Computed values

- Tm2BeB3C2 (Pmc21, No. 26): PBEsol f → unoccupied band transition energy within Hubbard-I 4.4 eV
- B1 NdTe: PBEsol f → unoccupied band transition energy within Hubbard-I 5.9 eV
- LiTb2Ir2 (Immm): PBEsol f → unoccupied band transition energy within Hubbard-I 1.9 eV
- Ho4In2O9 (Cmc21, No. 36): PBEsol f → unoccupied band transition energy within Hubbard-I 7.0 eV
- PrNdTe2 (R-3m, No. 166): PBEsol f → unoccupied band transition energy within Hubbard-I 4.5 eV